bare monoclinic-phase ZrO$_{2}$ ($\bar{1}$11) substrate, surface Zr atom (bonded to 6 O, and to F of the adsorbate; 1.1 Å below the adsorbate-free surface's top heavy atom) beside intact adsorbed XeF2, coverage 0.75 per nm² / r2SCAN ΔSCF on r2SCAN+rVV10 geometries (remark: its lab check passed, but had no case like this; at best metastable, as a reacted form is lower; less sure for a transition metal in a compound) / zirconium 3d5/2 core-electron binding energy shift (ΔCEBE) from the same level in the substrate: 0.31 eV / Zr 3d5/2 initial-state shift vs. the substrate line: 0.26 eV / Zr 3d5/2 core-level shift from the substrate line (final-state part only): 0.05 eV